DFT results

Mo in place of one Ti atom 4.5 Å below the Si-terminated C49-TiSi2(021) surface, axes a < c < b by BEEF-vdW on rescaled rev-vdW-DF2 geometries (remark: the same calculation in rev-vdW-DF2 missed its lab check on pure metals; the real surface would probably be partly covered by its own adatoms) → substitution energy (Mo taken from solid Mo, Ti returned to solid Ti) 0.94 eV